Computed values

1. SnCl4 adsorbate on a bare m-ZrO2(-111) slab, coverage 0.75 per nm², intact: r²SCAN+rVV10 closest bonding distance of adsorbate Cl to surface Zr 2.79 Å, closest bonding distance of adsorbate Sn to surface O 1.95 Å, maximum change in Sn–Cl bond length upon adsorption 0.267 Å